DFT results

r²SCAN with HSE06 band edges gives an O monovacancy in CsOH·2H2O in Pca21 (site 4a at 0.2 0.19 0.69) (remark: further charges may be stable) a trap level Et − Ev (0/2+) of 3.60 eV and a trap depth Ec − Et (0/2+) of 2.83 eV.
r2SCAN gives a Schottky pair in rock-salt MgO (remark: not checked against measurements) a formation energy for well-separated, fully charged defects of 6.85 eV.
r²SCAN+rVV10 predicts that a (010)-oriented surface of La6SiP4 in Cmcm (outermost layer 2 La, subsurface La) has a displacement of surface lanthanum atoms away from the middle of the slab of -0.16 Å.
r2SCAN predicts that the (010) surface of Sc3Ni2Si3 in Cmcm (ending in 2 Sc over 2 Si) has a WF of 3.29 eV.
r²SCAN with HSE06 band edges gives S on F's site in Na2CaZrSi2O7F2 in P21/c (site 4e at 0.37 0.13 0.99) (remark: further charges may be stable) a number of unpaired electrons in the +3 charge state of 0.00, a number of unpaired electrons in the +1 charge state of 0.00, a number of unpaired electrons in the 0 charge state of 1 and a number of unpaired electrons in the -1 charge state of 0.00.
r2SCAN gives a (100)-oriented surface of palladium zinc selenide Pd5ZnSe in P4/mmm (outermost layer Pd3Se, subsurface Pd2Zn and, on the other side, outermost layer Pd2Zn, subsurface Pd3Se) an avg. surface energy γs of 1.26 J/m² and an azimuthally averaged mean surface stress (tensile > 0) of 1.3 N/m.
r2SCAN gives the (103) surface of ScZr2Ru3 in P4/mmm (ending in ScZr2Ru3 over ScZr2Ru3) a displacement of surface zirconium atoms away from the middle of the slab of 0.00 Å, a displacement of surface ruthenium atoms away from the middle of the slab of -0.16 Å and a displacement of surface scandium atoms away from the middle of the slab of -0.06 Å.
r²SCAN with HSE06 band edges gives N at the O position in lithium tantalum niobium oxide Li8TaNb7O24 in R3 (site 9b at 0.15 0.67 0.72) a number of unpaired electrons in the +3 charge state of 0.00, a number of unpaired electrons in the +2 charge state of 1, a number of unpaired electrons in the +1 charge state of 0.00 and a number of unpaired electrons in the -1 charge state of 0.00.